DFT results

At the PBE0@PBE level, alpha-quartz SiO2 (P3221) (-0.8% biaxial strain in the (0001) plane) shows a computed band gap of 8.34 eV. As measured, unstrained SiO2 (quartz, P3121) has a band gap of 9.0 eV (approximate). According to DFT-PBEsol, an ultrathin sheet of PdPtSe2S2 (+1.5% uniaxial strain along a shortest lattice vector) has an electron affinity of 4.21 eV. According to DFT (r2SCAN), Zr10AlGaSi6 (P-31m) has a volume of 18.5 Å³ per atom. According to PET-OMAD-S (machine-learned potential), SnZn4SeTe4 (Cm) (remark: without LO-TO splitting) has a top optical phonon of 213 cm⁻¹.